* hydrogen loss from adsorbed (CH₃)₃CNH₂ ((CH₃)₃CNH₂* → CH₃C(CH₂)(CH₃)NH₂* + H*) on the Ru(0001) slab carrying 1.9 preadsorbed C5H4Me groups per nm², surface cell area 1.59 nm²: harmonic transition-state theory on r²SCAN+rVV10//rev-vdW-DF2 (remark: the same calculation in rev-vdW-DF2 missed its lab check on clean surfaces' barriers; may be too fast, as any rise to the separated fragments isn't counted) log10 of the rate constant of the forward reaction in s⁻¹ at 200 °C 6.3, log10 of the rate constant of the forward reaction in s⁻¹ at 300 °C 7.3, log10 of the rate constant of the forward reaction in s⁻¹ at 400 °C 8.1
* the reaction MoI4* + Zn* → MoI3* + ZnI* on Mo(110) precovered with 14.3 Zn per nm², 1.12 nm² cell: harmonic transition-state theory on optB88-vdW//rev-vdW-DF2 (remark: the same calculation in rev-vdW-DF2 missed its lab check on clean surfaces' barriers; the path's real top is probably higher; only an estimate, as no saddle converged; may be too fast, as any rise to the separated fragments isn't counted) log10 of the forward rate constant in s⁻¹ at 200 °C, per site at unit coverages 9.1, log10 of the forward rate constant in s⁻¹ at 300 °C, per site at unit coverages 9.7, log10 of the forward rate constant in s⁻¹ at 400 °C, per site at unit coverages 10.1
* the reaction Rh(MeCp)(chd)* → Rh(cyclo[C(CH2)CHCHCHCH])(chd)* + H* on Rh(211), chd: 1,3-cyclohexadiene: harmonic transition-state theory on RPBE//rev-vdW-DF2 (remark: an adsorbate's ring lies on the surface, and has nearly left its metal) log10 of the rate constant of the forward reaction in s⁻¹ at 200 °C 7.7, log10 of the rate constant of the forward reaction in s⁻¹ at 300 °C 8.6, log10 of the rate constant of the forward reaction in s⁻¹ at 400 °C 9.2
* reaction IrCp(CO)2* → IrCp(CO)* + CO* on Ir(211) precovered with 7.7 O per nm², surface cell area 1.82 nm²: harmonic transition-state theory on RPBE//rev-vdW-DF2 (remark: an adsorbed state may be short-lived; may be too fast, as any rise to the separated fragments isn't counted; the reactant is unbound in this method, so this means little) log10 of the rate constant of the forward reaction in s⁻¹ at 200 °C 10.1, log10 of the rate constant of the forward reaction in s⁻¹ at 300 °C 10.4, log10 of the rate constant of the forward reaction in s⁻¹ at 400 °C 10.6